Within HSE06, Ni₂GaSnAl (P2₁/m) is found to have a density of states N(E) averaged over approximately E_F ± 0.4 eV of 0.181 states/eV per atom.
CoCu3Al4 (P4/mmm) was studied in MACE-MPA-0 (machine-learned potential) (remark: without LO-TO splitting), where its highest-frequency Γ mode without LO–TO splitting equals 343 cm⁻¹.